Calculated properties

| crystal | space group | system | method | result |
|---|---|---|---|---|
| 3R-CuInO2(11-20) surface | - | 6.7 Å slab | PBE+D3 | EA 4.57 eV |
| GeSb2Se4 | #160 | 2D sheet, layer number N = 1 | optB86b-vdW | cleavage energy Ecl 0.44 J/m^2 |
| In5Al3P3Sb5 | Pm | - | DFT (PBEsol) | volume 28.8 A^3/atom |
| WMoGe2Si2 | C2/m | - | BLYP | N(E) within ~0.2 eV of EF 0.177 states/eV per atom |